DFT-PBE gives tetragonal LiFeHfO4 [No. 119] a magnetic moment of 0.00 μB per atom. DFT-PBEsol predicts that a sheet of AgCrP2Se6 (uniaxial ΔL/L0 = +2.4% along the in-plane direction orthogonal to a shortest lattice vector) has a magnetic moment of 0.30 μB per atom.